Calculated properties

We ran HSE06 on r²SCAN+rVV10 geometries on a slab model of the orthorhombic Pca21 HfO<sub>2</sub> (001) surface (free-standing, 6 cation layers) (polar axis c, 1×2 cell, with 1 × (F⁻ added on the positive face and O replaced by F on the negative face) per 52 Å² cell) (remark: not checked against measurements) and found that its parent-crystal ΔE vs. bulk monoclinic (P21/c) is 72.4 meV per cation and its vacuum-level shift on going from the negatively to the positively polarised face is -0.22 eV.
We ran optB88-vdW on rev-vdW-DF2 geometries on an ordered monolayer of the amine C18H39N (R-NH2 → RNH2*, R = octadecyl) on pristine (110) facet of W (3.54 molecules per nm², 1 per cell) (remark: this kind of calculation missed its lab check; such changes were mostly too negative; noisy by about 0.05 eV) and found that its work function shift ΔΦ on coating is -2.59 eV.
We ran transition-state theory on r²SCAN+rVV10 on tricarbonyl(cycloheptatriene)molybdenum adsorbed on a full inhibitor layer of (dimethylamino)trimethylsilane (bound by SiMe3(NMe2) + H* → SiC3H9* + C2H7N; 2.7 per nm²) on amorphous Al2O3 with 7.2 OH per nm² (1.11 nm² cell, gas at 10 Pa) (remark: not checked against measurements; one patch of a glass that a learned potential made; the slab has a lower form; with estimated vibrations) and found that its log10(equilibrium coverage) of the molecularly adsorbed species at 250 °C, as a fraction of sites and with reactions neglected is -6.9.
When the reaction N-H* + HfCp(NMe2)3 → N-Hf(C5H5)(NMe2)2* + HNMe2 (HfCp(NMe2)3 = (cyclopentadienyl)tris(dimethylamido)hafnium) at a full inhibitor layer of butyltrihydroxysilane (bound by Si(nBu)(OH)3 + NH2* → SiC4H11O3* + NH3; 3.4 per nm²) on a-Si<sub>3</sub>N<sub>4</sub> surface bearing 4.3 NH<sub>2</sub> groups and 4.3 NH groups per nm² (1.16 nm² cell) is calculated with rev-vdW-DF2//r²SCAN+rVV10 (remark: not checked against measurements; from a constrained structure, not a true saddle; its edge-sharing tetrahedra may be unusually reactive; one patch of a glass that a learned potential made; the slab has a lower form), the energy of the transition state with respect to the separated reactants is 6.57 eV, the activation energy from the adsorbed state is 7.19 eV and the change in transition-state energy due to the inhibitor (inhibited − uninhibited, most favorable site on each) is 6.87 eV.